[DFT (r2SCAN)] BeZn2SeTe2 (P63mc), on the lattice of BeZn2STe2: lowest zone-center optical phonon frequency (negative if imaginary) = 29.17 cm^-1
[DFT (PBEsol)] Mg4CoPt3Sb4 (#215): bulk modulus = 101 GPa
[SevenNet-l3i5 (machine-learned potential)] Ni2CuGa4 (I4/mmm): lowest zone-center optical phonon frequency (negative if imaginary) = 23.01 cm^-1
[DFT (r2SCAN)] Pb2CaMoO6 (#12), same cell size and shape as Ba2CaMoO6: lowest zone-center optical phonon frequency (negative if imaginary) = -46.72 cm^-1